First-principles data

- MgPb3S3Se (R3m), +4.5% biaxial strain in the (0001) plane: DFT (PBEsol) onset of strong absorption (10 per μm) 1.770 eV, reflectance at 589 nm 47.20 %, refractive index at 589 nm 5.249, extinction coefficient at 589 nm 0.846, refractive index at 193 nm 1.243, extinction coefficient at 193 nm 1.595
- TiFeRhGe (F-43m): r2SCAN meta-GGA net moment 0.26 μB per atom
- Ti3Mo2Cu (P4/mmm): EAM (force field) (remark: without LO-TO splitting) top optical phonon 251 cm⁻¹
- La2PdPtGe2N2 (P-4m2), uniaxial strain ε = +0.8% along [110]: r2SCAN meta-GGA mean transverse strain -0.251 %
- Pb2FeTaO6 (lead iron tantalate) (P4/mmm), (110)-plane biaxial strain: -3.6%: SevenNet-0 (machine-learned potential) (remark: not the ground state) energy relative to the unstrained cell 28.32 meV/atom, mean in-plane stress, positive in tension -10.18 GPa
- Fe2ZnSi (P4/mmm), +4.5% axial strain along [001] at fixed cross-section: TM theoretical band gap 0.00 eV
- HfZrAg8 (C2/m): r2SCAN meta-GGA lattice constant a 5.115 Å, lattice constant b 14.67 Å, lattice constant c 5.116 Å, density 10.43 g/cm³, mean distance to the nearest neighbour 2.894 Å, β of the conventional cell 110.1 °
- La2Ni2SnSiAs2 (P4mm), -1% biaxial strain in the (001) plane: DFT (PBEsol) density of states within about 0.2 eV of the Fermi level 0.595 states/eV per atom, energy relative to the unstrained cell 2.130 meV/atom, mean in-plane stress, positive in tension -1.643 GPa
- Ag2ZnSiO4 (Pc), +1.6% biaxial strain in the (001) plane: DFT (PBEsol) mean electron mass 0.30 electron masses
- C5FeO5 (C2/c): r2SCAN+D3(BJ) shortest distance from O to its first shell of neighbours 1.140 Å, longest distance from O to its first shell of neighbours 1.145 Å
- MnSn6 (Cmcm): DFT-LDA density of states within about 0.4 eV of the Fermi level 0.625 states/eV per atom, spin polarisation near the Fermi level -16.20 %, largest spin moment on one atom 3.118 μB
- Ti2NbSb (P4/mmm): r2SCAN meta-GGA density 7.111 g/cm³, mean distance to the nearest neighbour 2.870 Å, lattice constant a 3.483 Å, lattice constant c 5.977 Å, mean distance from the Ti site to its 10 nearest neighbours 2.902 Å
- CeFe2Al3 (P6/mmm): DFT (PBEsol) (remark: doubtful) density of states within about 0.4 eV of the Fermi level 1.605 states/eV per atom, largest spin moment on one atom 1.621 μB
- LiPO2 (P2_1/m): rev-vdW-DF2 energy of formation -1.88 eV per atom
- Ta2Nb4As3P3 (Cm): PET-OMAD-S (machine-learned potential) volume 16.3 Å³ per atom
- NbMoPt6 (P4/mmm), (001)-plane biaxial strain: -1.5%: PET-OMat-S (machine-learned potential) volume 15.6 Å³ per atom